Calculated properties

formula, space group, theory, U 5f orbital occupancy per atom, occupied U 5f band center relative to the valence band maximum [eV], V 3d orbital occupancy per atom, occupied V 3d band center relative to the valence band maximum [eV], O 2p orbital occupancy per atom, occupied O 2p band center relative to the valence band maximum [eV]
BiUVO6, "P-31c, no. 163", r2SCAN+U, 2.4, -3.29, 3.1, -2.29, 4.7, -3.83